DFT results

Compound	Space group	Case	Method	N(E) within ~0.4 eV of E_F [states/eV per atom]
MoWRuO₈	Cm	ε_biax = +0.75% in the (100) plane	DFT-LDA	0.248